Task: estimate the HSE06+D3 result for C4H8N2O2Se (P-1) (remark: doubtful).
Answer: mean electron effective mass 3.18 m_e

Q: What does hybrid DFT (HSE06) give for copper gallium tin selenide (CuGaSnSe₄) (I4̄) (+2% biaxial strain parallel to (001))?
A: The calculated smallest direct gap is 1.618 eV, the energy relative to the unstrained cell is 2.523 meV/atom and the mean in-plane stress, positive in tension is 0.886 GPa.